Crystal & Symmetry & System & Theory & Result \\
\hline
tungsten diarsenide (WAs$_2$) & C2/m, #12 & biaxially strained by +2.4% in the (001) plane & r²SCAN & volume 17.6 Å³/atom \\
Ni$_8$Ag & I4/mmm, #139 & - & EAM (force field) & volume 11.7 Å³/atom \\
ZrVS2Se2 & P-6m2 & - & r2SCAN+D3(BJ) & density of states within about 0.2 eV of the Fermi level 0.195 states/eV per atom; spin polarisation near the Fermi level 58.42 %; shear modulus (Hill average) 18.45 GPa; Young's modulus (Hill average) 48.54 GPa; elastic constant C11 125.7 GPa; elastic constant C12 40.35 GPa \\
Sr$_2$HfTiO$_6$ & P4/mmm, #123 & at p = 10 GPa & HSE & volume 12.3 Å³/atom \\
Ge$_6$Se$_5$Te & C2/m, #12 & - & r²SCAN & formation energy -0.11 eV/atom \\
MnFeGe & P6$_3$/mmc, #194 & - & GGA-PBEsol & density of states within about 0.2 eV of the Fermi level 0.744 states/eV per atom; spin polarisation near the Fermi level 2.74 %; largest spin moment on one atom 2.272 μB \\
Ga$_4$Al$_3$As$_7$ & P1, #1 & - & LDA & volume 22.5 Å³/atom \\
Ni3Sb & P63/mmc & at 15 GPa & HSE & density of states within about 0.2 eV of the Fermi level 0.467 states/eV per atom \\